SnS (stannous sulfide) (P4/nmm, No. 129), (001)-oriented surface, 5.7 Å film by DFT-LDA (remark: doubtful: it includes the strain energy of another functional's geometry) => E_surf 0.26 J/m2
LaAlO3 (C2/c) by TM => calculated direct band gap 4.585 eV; vs experiment: LaAlO3 (perovskite, R-3c): band gap 5.6 eV
Y2PtZn3 (Pmm2, No. 25), aluminum-on-zinc substitution (Al_Zn) (next to 2 Pt and 1 Zn), 1 in 24 by DFT (PBEsol) => energy of substitution -0.23 eV
Y5Rh2Pt (Fmmm, No. 69), neutral yttrium-on-rhodium antisite (Y_Rh), 32-atom cell, from the pure elements by DFT (PBEsol) => formation energy 3.94 eV
La2CuSn6 (Amm2, No. 38), (010)-oriented surface, 6.7 Å film by SevenNet-l3i5 (machine-learned potential) => E_surf 0.59 J/m2
Ga2AlAsTe3 (Cm, No. 8), (010)-oriented surface, 4.1 Å film by PET-OMat-S (machine-learned potential) => E_surf 0.26 J/m2
MoAgCl6 (R-3, No. 148), tantalum-on-molybdenum substitution (Ta_Mo), 1 in 4 by BEEF-vdW (remark: doubtful: it includes the strain energy of another functional's geometry) => energy of substitution -3.18 eV
PdPtNi3GeSi3 (Pm, No. 6) by DFT (PBEsol) => enthalpy of formation -0.46 eV per atom